Computed values

monoclinic HfO2 [P21/c], Al on Hf's site next to interstitial H, in its lowest form at each charge | r²SCAN (remark: not checked against measurements) | lowest principal elastic dipole moment at charge 0 (positive sign: defect expands the lattice): -10.9 eV | second-largest principal component of the elastic dipole tensor for charge state 0 (positive if the defect expands the lattice): -3.3 eV | P_1 in the 0 charge state (elastic dipole principal values ordered P_1 ≥ P_2 ≥ P_3, positive for dilatation of the crystal): 2.4 eV
4H-SiC [P6_3mc], O–B defect pair (O_i–B_C), most stable geometry for each charge state | r²SCAN (remark: not checked against measurements) | minimum eigenvalue of the elastic dipole tensor P(q = +2), electron chemical potential at the VBM (positive for a defect that expands the host): 5.5 eV | middle of the three eigenvalues of the elastic dipole P, charge state q = +2, Fermi level pinned at the VBM, P > 0 for expansion: 16.5 eV | largest principal value of the elastic dipole tensor in charge state +2 with the Fermi level at the VBM (positive for lattice expansion): 29.4 eV
Si, substitutional Pt atom (PtSi), most stable geometry for each charge state | r²SCAN (remark: the spin is unsure) | lowest principal elastic dipole moment at charge 0 (positive sign: defect expands the lattice): -5.4 eV | second-largest principal component of the elastic dipole tensor for charge state 0 (positive if the defect expands the lattice): -5.4 eV | P_1 in the 0 charge state (elastic dipole principal values ordered P_1 ≥ P_2 ≥ P_3, positive for dilatation of the crystal): 7.7 eV